With ωB97M-V//r²SCAN+rVV10, we obtain for the reaction O-H* + HfCp(OMe)3 → O-Hf(OMe)3* + CpH (HfCp(OMe)3 = (cyclopentadienyl)trimethoxohafnium) at a full inhibitor layer of (dimethylamino)trimethylsilane (bound by SiMe3(NMe2) + H* → SiC3H9* + C2H7N; 2.5 per nm²), less one molecule per cell, on amorphous HfO2 with 6.7 OH per nm² (1.19 nm² cell) (remark: not checked against measurements; one patch of a glass that a learned potential made) a transition-state energy (relative to the separated reactants) of -0.72 eV, an activation barrier (from the adsorbed state) of 1.05 eV, a shift of the transition-state energy by the inhibitor (inhibited less uninhibited surface, each at its best site) of 0.79 eV, a reaction energy (from the separated reactants to the adsorbed products) of -2.60 eV and a reaction energy (from the separated reactants to the separated products) of -2.00 eV.